DFT results

Task: estimate the r²SCAN result for Fe substituting for Sn in A15 Nb3Sn (space group Pm-3n, no. 223) (1 in 8).
Answer: density of states within about 0.4 eV of the Fermi level 1.031 states/eV per atom, spin polarisation near the Fermi level -10.93 % and net spin moment of the cell 1.18 μB

Task: estimate the r2SCAN+SOC result for the (100) surface of NbW4Mo (space group C2/m) (15.5 Å film).
Answer: calculated band gap 0.00 eV